| formula | case | method | Pt-F distance (breaking bond) [Å] | Pt-F Mayer bond order (breaking bond) | H-O distance (breaking bond) [Å] | H-O Mayer bond order (breaking bond) | Pt-O distance (forming bond) [Å] | Pt-O Mayer bond order (forming bond) |
|---|---|---|---|---|---|---|---|---|
| activated complex in the gas-phase protolytic reaction between PtF₆ and HCOOH that yields Pt(HCOO)F₅ and HF | triplet channel | ωB97X-D3(BJ) | 2.60 | 0.16 | 1.81 | 0.03 | 2.68 | 0.11 |